Calculated properties

| Formula | Symmetry | Functional | Remark | Energy relative to the composition-weighted average of ScAl and CoAl in their Pm-3m forms [meV atom⁻¹] |
|---|---|---|---|---|
| Sc3CoAl4 | Im-3m | PBEsol+SOC | doubtful: it includes the strain energy of another functional's geometry | 255.1 |